Simulation summary

Compound	Symmetry	Method	Result
Pb2HgS2I2	C2/m, no. 12	PET-MAD-S 1.6+D3(BJ) (machine-learned potential)	Hill shear modulus 10.35 GPa; Young's modulus E in the Hill approximation 26.92 GPa; νH 0.301; longitudinal wave velocity of the polycrystalline aggregate 2.302 km/s; transverse wave speed cT in a polycrystalline solid 1.228 km/s; Debye temperature from elastic constants 128.3 K
Mo3W3Ir4Ni2	Imm2	MACE-MPA-0 (machine-learned potential)	Hill shear modulus 92.02 GPa; Young's modulus E in the Hill approximation 250.8 GPa; highest phonon frequency at q = 0 for the cell used in the calculation 172.8 cm^-1; enthalpy of mixing ΔH_mix from the P-6m2 end members Mo3Ir2Ni and W3Ir2Ni -2.408 meV atom⁻¹; νH 0.363; longitudinal wave velocity of the polycrystalline aggregate 5.082 km/s
Co2Pd7Ni5	P3m1, no. 156	EAM (force field)	Hill shear modulus 50.08 GPa; Young's modulus E in the Hill approximation 135.8 GPa; C11 243.7 GPa; C12 142.3 GPa; C13 102.4 GPa; C33 241.3 GPa
NaSr2O6I	Fm-3m, no. 225	WC	Hill shear modulus 60.36 GPa; Young's modulus E in the Hill approximation 149.1 GPa; C11 201.5 GPa; C12 39.95 GPa; C44 49.58 GPa; νH 0.235
IrPt3Si4	Pm, no. 6	PET-OMat-S (machine-learned potential)	Hill shear modulus 78.41 GPa; Young's modulus E in the Hill approximation 206.5 GPa; νH 0.317
Co2PdSi2	P4/mbm	PET-OMat-S (machine-learned potential)	Hill shear modulus 89.94 GPa; Young's modulus E in the Hill approximation 234.9 GPa; C11 340.0 GPa; C12 152.0 GPa; C13 114.4 GPa; C33 372.8 GPa
LaYFe2CGe2	Cm, no. 8	PET-OMat-S (machine-learned potential)	Hill shear modulus 55.12 GPa; Young's modulus E in the Hill approximation 139.0 GPa; νH 0.261; longitudinal wave velocity of the polycrystalline aggregate 4.996 km/s; transverse wave speed cT in a polycrystalline solid 2.843 km/s; Debye temperature from elastic constants 363.9 K
MgInBi	F-43m, no. 216	PET-OMAD-S (machine-learned potential)	Hill shear modulus 4.94 GPa; Young's modulus E in the Hill approximation 14.16 GPa; C11 56.55 GPa; C12 24.09 GPa; C44 1.57 GPa; νH 0.432
ordered K0.25Na0.75H	Pm-3m, no. 221	PBEsol	Hill shear modulus 16.34 GPa; Young's modulus E in the Hill approximation 38.84 GPa; enthalpy of mixing ΔH_mix from the Fm-3m end members KH and NaH 44.88 meV atom⁻¹; νH 0.189; longitudinal wave velocity of the polycrystalline aggregate 5.427 km/s; transverse wave speed cT in a polycrystalline solid 3.362 km/s
TiPtCo2	P2_1/m, no. 11	PET-OMat-S (machine-learned potential)	Hill shear modulus 76.04 GPa; Young's modulus E in the Hill approximation 200.1 GPa; highest phonon frequency at q = 0 for the cell used in the calculation 244.4 cm^-1; νH 0.316; longitudinal wave velocity of the polycrystalline aggregate 4.961 km/s; transverse wave speed cT in a polycrystalline solid 2.574 km/s
Y6Sn3N2	I4/mmm	SevenNet-0 (machine-learned potential)	Hill shear modulus 18.78 GPa; Young's modulus E in the Hill approximation 51.73 GPa; C11 103.9 GPa; C12 70.43 GPa; C13 46.96 GPa; C33 98.49 GPa
Sr2Mg2GaSn	Pmc2_1, no. 26	PET-OMat-S (machine-learned potential)	Hill shear modulus 19.70 GPa; Young's modulus E in the Hill approximation 49.22 GPa; highest phonon frequency at q = 0 for the cell used in the calculation 217.8 cm^-1; enthalpy of mixing ΔH_mix from the Pnma end members SrMgSn and SrMgGa 7.783 meV atom⁻¹; νH 0.249; longitudinal wave velocity of the polycrystalline aggregate 3.874 km/s
ordered BeAg2Si0.5Ge0.5Te4	Amm2, no. 38	PET-OMat-S (machine-learned potential)	Hill shear modulus 16.04 GPa; Young's modulus E in the Hill approximation 42.87 GPa; highest phonon frequency at q = 0 for the cell used in the calculation 429.9 cm^-1; enthalpy of mixing ΔH_mix from the I-42m end members BeAg2SiTe4 and BeAg2GeTe4 0.734 meV atom⁻¹; νH 0.336; longitudinal wave velocity of the polycrystalline aggregate 3.413 km/s
Ta2NbGe2	P4/mbm	SevenNet-0 (machine-learned potential)	Hill shear modulus 33.59 GPa; Young's modulus E in the Hill approximation 94.20 GPa; C11 204.7 GPa; C12 119.7 GPa; C13 151.4 GPa; C33 192.8 GPa
BaYCuSe3	P21/m	PBEsol	Hill shear modulus 28.27 GPa; Young's modulus E in the Hill approximation 71.20 GPa; νH 0.259; longitudinal wave velocity of the polycrystalline aggregate 3.938 km/s; transverse wave speed cT in a polycrystalline solid 2.245 km/s
InGaAlN3	Cc	PBEsol	Hill shear modulus 89.84 GPa; Young's modulus E in the Hill approximation 230.0 GPa; νH 0.280; empirically estimated Vickers hardness 13.57 GPa